First-principles data

[r²SCAN+U] Cs2MnF4 [I4/mmm]: density = 4.76 g/cm³, energy above competing phases = -14 meV/atom
[r²SCAN] V₂Mn₄Al₃ [I4/mmm]: density = 5.38 g/cm³, energy above competing phases = 86 meV/atom, cohesive energy = 3.93 eV/atom, states at Fermi level = 0.50 per eV per atom
[r²SCAN+rVV10] Ca₆N₂Te₃ [R3̄c]: density = 4.00 g/cm³, energy above competing phases = -76 meV/atom, cohesive energy = 4.34 eV/atom
[r²SCAN] Fe3Zn4 [I4/mmm]: density = 7.81 g/cm³, energy above competing phases = 61 meV/atom, cohesive energy = 2.80 eV/atom, states at Fermi level = 0.49 per eV per atom
[r²SCAN] CaMn₄O₈ [P1̄]: density = 3.95 g/cm³, energy above competing phases = 44 meV/atom, cohesive energy = 5.15 eV/atom
[r²SCAN+rVV10] Na₄AgCl₅ [I4/m]: density = 2.93 g/cm³, energy above competing phases = 5 meV/atom, cohesive energy = 3.27 eV/atom
[r²SCAN] ordered Hf₀.₂₅Zr₀.₇₅O₂ [P1]: density = 7.09 g/cm³, energy above competing phases = 18 meV/atom, cohesive energy = 7.59 eV/atom
[r²SCAN] La₂Cu₂Ge₃ [Cmcm]: density = 7.22 g/cm³, energy above competing phases = 59 meV/atom, cohesive energy = 4.58 eV/atom, states at Fermi level = 0.20 per eV per atom
[r²SCAN+rVV10] Ca₃InSn₃ [C2/m]: density = 4.85 g/cm³, energy above competing phases = 33 meV/atom, cohesive energy = 3.47 eV/atom, states at Fermi level = 0.40 per eV per atom
[r²SCAN] Sc₄Mg₃Fe [P4/mmm]: density = 2.95 g/cm³, energy above competing phases = 37 meV/atom, cohesive energy = 3.26 eV/atom, states at Fermi level = 0.76 per eV per atom
[r²SCAN] HfPtZn₂ [Cmcm]: density = 12.97 g/cm³, energy above competing phases = 19 meV/atom, cohesive energy = 4.43 eV/atom, states at Fermi level = 0.27 per eV per atom
[r²SCAN] Ca₂PF [P3m1]: density = 2.26 g/cm³, cohesive energy = 4.38 eV/atom
[r²SCAN+rVV10] NaPt₂Se₃ [P6₃mc]: density = 8.09 g/cm³, energy above competing phases = -13 meV/atom, cohesive energy = 4.22 eV/atom
[r²SCAN] ScZrSb [P4/nmm], no spin: density = 6.14 g/cm³, cohesive energy = 4.93 eV/atom, states at Fermi level = 0.901 per eV per atom
[r²SCAN+rVV10] tetragonal copper cadmium germanium selenide: density = 5.73 g/cm³, energy above competing phases = 2 meV/atom, cohesive energy = 3.46 eV/atom; vs experiment: density = 5.707 g/cm³ (stannite, 300 K, X-ray)
[r²SCAN] Sc₂Ni₁₂P₇ [P6̄]: density = 6.82 g/cm³, energy above competing phases = -27 meV/atom, cohesive energy = 4.97 eV/atom, states at Fermi level = 0.52 per eV per atom
[r²SCAN] Fe₇Ga [I4/mmm]: density = 8.07 g/cm³, energy above competing phases = 3 meV/atom, cohesive energy = 4.50 eV/atom, states at Fermi level = 0.52 per eV per atom
[r²SCAN] TaNbSe₃ [P2₁/m]: density = 8.24 g/cm³, energy above competing phases = 24 meV/atom, cohesive energy = 5.33 eV/atom, states at Fermi level = 0.32 per eV per atom
[r²SCAN+rVV10] YTiP [P4/nmm]: density = 4.95 g/cm³, energy above competing phases = 7 meV/atom, cohesive energy = 5.52 eV/atom, states at Fermi level = 0.53 per eV per atom
[r²SCAN+rVV10] CuIn₃₂As₇P₂₄ [Cmm2]: density = 5.00 g/cm³, energy above competing phases = 43 meV/atom, cohesive energy = 3.35 eV/atom
[r²SCAN] CaRh₃Ga₂ [P6/mmm]: density = 7.91 g/cm³, energy above competing phases = 3 meV/atom, cohesive energy = 4.71 eV/atom, states at Fermi level = 0.50 per eV per atom
[r²SCAN+rVV10] Ag₈Hg₃Sn₄WSe₁₆ [P1]: density = 6.45 g/cm³, energy above competing phases = 113 meV/atom, cohesive energy = 3.11 eV/atom
[r²SCAN+rVV10] Ba₃Si₂As₄ [C2/c]: density = 4.69 g/cm³, energy above competing phases = -6 meV/atom, cohesive energy = 4.17 eV/atom
[r²SCAN] TiMnIr₂ [P4/mmm]: density = 14.14 g/cm³, energy above competing phases = -54 meV/atom, cohesive energy = 6.32 eV/atom, states at Fermi level = 0.31 per eV per atom